Computed values

With DFT-HSE06, we obtain for the Ge dangling bond backed by Si_2Ge, with added F, in the interface region of SiO2 on a strain-relaxed Si0.5Ge0.5(001) substrate (at a depth of 0.9 Å in the Si0.5Ge0.5 from interface 1) (remark: one site in one model; the site was built around H, so may be tight; a lower structure may be missing; not checked against measurements) an E_b,F (positive if bound) w.r.t. interstitial F 8.8 Å into Si0.5Ge0.5 at E_F = E_V(Si0.5Ge0.5) of 1.74 eV, an E_b (positive = bound) vs. F_i at 8.8 Å depth in Si0.5Ge0.5, E_F = (E_V + E_C)/2 of Si0.5Ge0.5 of 2.04 eV and an energy to release F into an interstitial site 8.8 Å into Si0.5Ge0.5, Fermi level at the Si0.5Ge0.5 conduction-band minimum of 1.16 eV.